GaSCl [P21/m, No. 11] by r2SCAN+D3(BJ) => V/N 23.9 Å³ per atom
CrFe5Ni [R3m, No. 160] by MACE-MPA-0 (machine-learned potential) => lowest Γ-point phonon frequency excluding acoustic modes (imaginary reported as negative) 38.95 cm⁻¹